First-principles data

crystal	system	method	remark	magnetic moment of the Mn solute [μB]
RuAl bicrystal (CsCl structure type) with Al atoms replaced by Mn at its Σ9 (221)[1-10] symmetric tilt boundary	1.25 solute atoms per nm²	LDA	the solute's site lies off the boundary plane	2.62